{"formula": "low quartz (SiO₂)", "case": "Cᵢ, charge -1, spin 1/2, about C1 symmetry, nucleus: O with 2 Si at 1.61 to 1.63 Å, 2.87 Å from the atom with the most spin, the higher in isotropic coupling's size of 2 such", "xc": "DD-PBE0 on HSE06 geometries", "a_iso(¹⁷O) [MHz]": -6.26, "anisotropic ¹⁷O hyperfine coupling constant b (A∥ = a + 2b) [MHz]": -3.10, "quadrupolar coupling constant χ of oxygen-17 [MHz]": -5.13, "Voronoi spin population of the atom [electrons]": 0.019}
{"formula": "amorphous InGaZnO4 (cooled at 270 K/ps)", "case": "O atom (bonded to 1 Ga and 3 Zn at 1.90 to 2.06 Å), defect-free, quenched sample 3", "xc": "LAK on r²SCAN geometries", "remark": "such values missed their lab check; a learned potential made the glass", "¹⁷O quadrupole coupling C_Q (eQV_zz/h) [MHz]": 2.25}
{"formula": "bare amorphous HfO2", "case": "ligand transfer O* + CCl4 → O-CCl3* + Cl*, which hands Cl to a top Hf atom (originally bonded to 5 O), 1.19 nm² cell", "xc": "RPBE//r²SCAN+rVV10", "remark": "not checked against measurements; one patch of a glass that a learned potential made", "E_ads before reaction (negative = bound) [eV]": 0.36, "reaction energy with the separated reactants as the zero of energy [eV]": -0.39}